Calculated properties

With DD-PBE0 on HSE06 geometries, we obtain for a defect pair of Ti replacing Al and Y replacing Al in AlN (aluminum nitride) (charge 0, spin 1/2, about Cs symmetry, nucleus: Al with 4 N at 1.84 to 1.91 Å, 3.22 Å from the atom with the most spin, mean of 2 alike) a ²⁷Al C_Q of 3.60 MHz and a Voronoi spin population of the atom of 0.004 electrons.